At the RPBE//r2SCAN+rVV10 level, the reaction AlCl3(g) → AlCl2* + Cl* (dissociative adsorption; AlCl2 goes to the Ge rest atom and Cl to the Ge adatom) at an adatom and the nearest rest atom (bare Ge and bare Ge) on clean Ge(111)-2×2 adatom surface (in-plane supercell area 1.66 nm²) (remark: not checked against measurements) shows an adsorption energy before reaction (negative if bound) of -0.71 eV and a reaction energy ΔE, separated reactants → product of -0.03 eV.